DFT results

a single Na adatom on Ir(111) by r2SCAN+rVV10 -> nearest-neighbour distance to Ir at the saddle point for the most facile hop 2.92 Å, elevation above the unadsorbed surface's outermost atom at the activated state of the easiest hop 2.58 Å, Bader partial charge at the lowest-barrier hop's transition state 0.87 e, magnitude of the adatom's Hirshfeld spin moment at the transition state of the lowest-barrier hop 0.00 μB